First-principles data

[PET-MAD-S 1.6 (machine-learned potential)] ordered In0.25Ga0.75Sb in P-43m: longitudinal speed of sound in a polycrystal = 3.802 km/s, transverse speed of sound in a polycrystal = 2.156 km/s, elastic Debye temperature = 228.6 K
[DFT (PBEsol)] Rh2Al9 in P2_1/c, (001) surface plane, 4.3 Å film: density of states within about 0.2 eV of the Fermi level = 0.522 states/eV per atom
[r2SCAN meta-GGA] rock-salt ScC in Fm-3m, (001) surface plane, 4.6 Å film: surface energy = 1.47 J/m²
[PBE+D3(BJ)] CdHfCl6 in R3, 2D sheet, 2 layers: mean distance to the nearest neighbour = 2.490 Å, height between the outermost atoms = 8.829 Å, mean spacing of the layers = 5.933 Å